formula & symmetry & system & theory & remark & energy of formation [eV per atom] & measured \\
\hline
NbTa₃Ge₄ & Pmmm, orthorhombic & - & GGA-PBE & - & -0.09 & - \\
RuGe & F4̄3m, cubic & - & PET-OMat-S (machine-learned potential) & - & 0.55 & - \\
PbCdSSe & Pmm2, orthorhombic & - & GGA-PBEsol & doubtful: it includes the strain energy of another functional's geometry & -0.43 & - \\
SiSn & Fm3̄m, cubic & - & GGA-PBEsol & - & 0.26 & - \\
CdZnO2 & P3m1 & - & RPBE & doubtful: it includes the strain energy of another functional's geometry & -1.04 & - \\
CuInSe2 & P-4m2 & - & GGA-PBEsol & - & -0.41 & CuInSe2 (I-42d): formation enthalpy = -200 kJ/mol \\
LaRh₂InPb & I4mm, tetragonal & - & GGA-PBE & doubtful: it includes the strain energy of another functional's geometry & -0.35 & - \\
Ba3Ti2ZrO9 & Amm2 & - & r²SCAN & doubtful: it includes the strain energy of another functional's geometry & -3.44 & - \\
AuPdSnBi & P3m1, trigonal & - & r²SCAN & - & -0.24 & - \\
LuYAl₂O₆ & Fm3̄m, cubic & - & MACE-MPA-0 (machine-learned potential) & - & -3.32 & - \\
MnSi & P63/mmc & started as wurtzite & r²SCAN & doubtful: it includes the strain energy of another functional's geometry & 0.26 & MnSi (P213): formation enthalpy = -14.48 kcal/mol (298 K) \\
GaB₄P₄As & R3m, rhombohedral & - & SevenNet-0 (machine-learned potential) & - & -0.22 & - \\